Simulation summary

[r²SCAN on HSE06 geometries] monoclinic ZrO2 [P21/c], La on Zr's site next to Ti on Zr's site, charge -2, spin 1/2, about C1 symmetry, nucleus: Zr with 7 O at 2.06 to 2.23 Å, 3.27 Å from the atom with the most spin (remark: hardly checked against measurements for such a metal; the isotropic part lacks core polarization; in a test radical the isotropic part was over 25% off the all-electron value): anisotropic component (A∥ − A_iso)/2 of the ⁹¹Zr hyperfine tensor = -0.28 MHz
[r²SCAN on HSE06 geometries] HfZrO4 [Pc], Sr on Hf's site next to a vacancy of O, polar orthorhombic phase, Hf and Zr in alternate (001) planes, charge -1, spin 1/2, on the O site with 2 Hf and 1 Zr at a mean 2.11 Å, about C1 symmetry, nucleus: Zr with 7 O at 2.04 to 2.27 Å, 3.53 Å from the atom with the most spin (remark: the isotropic part lacks core polarization; in a test radical the isotropic part was over 25% off the all-electron value): anisotropic component (A∥ − A_iso)/2 of the ⁹¹Zr hyperfine tensor = -0.68 MHz